{"formula": "BaSbSe2F", "sg": "P21/c", "case": "sheet, 1 layer", "xc": "rev-vdW-DF2", "CBM depth below vacuum [eV]": 4.27}
{"formula": "NaCl-type aluminum monophosphide", "xc": "LDA", "remark": "doubtful", "D(E) averaged from about 0.4 eV below to about 0.4 eV above E_F [states/eV per atom]": 0.315}